Simulation summary

When the (11-20) facet of trigonal Al4P3As (P3m1) (t_film = 9.7 Å) is calculated with revTPSS, the electron affinity is 3.9 eV.
When the (010) surface of Mg3S2Se (Cc) (18.3 Å film) is calculated with SCAN+rVV10, the electron affinity is 3.0 eV.
We ran HSE06 hybrid DFT on the (100) facet of tetragonal Cs2AgBiCl6 (I4/m) (t_film = 11.3 Å) and found that its electron affinity is 3.8 eV.
When a sheet of orthorhombic SnGeTe2 (Pmc2_1) (3L) is calculated with r²SCAN+rVV10 (remark: doubtful), the electron affinity is 3.4 eV.
We ran r2SCAN meta-GGA on the (100) facet of tetragonal LiBaBi (P4/nmm) (t_film = 7.5 Å) and found that its electron affinity is 2.1 eV.
We ran r2SCAN meta-GGA on the (001) surface of CdGeO3 (C2/c) (10.5 Å film) and found that its electron affinity is 4.9 eV.
We ran HSEsol on the (100) facet of perovskite BiInO3 (Pna2_1) (t_film = 11.9 Å) and found that its electron affinity is 3.2 eV.
When the (0001) facet of rhombohedral CaZrO3 (R-3) (t_film = 10.1 Å) is calculated with HSE12s, the electron affinity is 0.6 eV.